Crystal; System; Functional; Remark; Fermi level above the amorphous In3GaZn2O8 VBM at which charge states +1 and 0 have equal formation energy [eV]
Al replacing In near the interface of an amorphous HfO2 layer on amorphous In3GaZn2O8; 1.5 Å from interface 1 on the amorphous In3GaZn2O8 side; DFT-HSE06; "one site in one model; a metastable level; the glass itself may hold the carrier; this method missed its lab check"; 0.62